Computed values

C3H6N10O2 (Pc) was studied in r²SCAN+rVV10, where its C 2p electron count per atom (filled states) equals 2.2, its centre of gravity of the occupied C 2p states with respect to the top of the valence band equals -5.91 eV, its H 1s electron count per atom (filled states) equals 0.5, its centre of gravity of the occupied H 1s states with respect to the top of the valence band equals -7.33 eV, its O 2p electron count per atom (filled states) equals 4.4 and its centre of gravity of the occupied O 2p states with respect to the top of the valence band equals -3.44 eV.